DFT results

Ba2NCl (space group R-3m, #166), oxygen on the nitrogen site (ON)
functional: a hydrogen-like model (on r²SCAN+rVV10's band mass)
remark: a hydrogen-like estimate
defect's deepest level by HSE06, from the nearer band edge: 0.01 eV
dopant donor level below the conduction-band bottom, by HSE06: 0.01 eV

U2CaSrO8 (space group R-3m, #166), fluorine on the oxygen site (FO)
functional: the study of a defect in HSE06 (with r²SCAN's lattice and size correction)
defect's deepest level by HSE06, from the nearer band edge: 1.02 eV
dopant donor level below the conduction-band bottom, by HSE06: 1.02 eV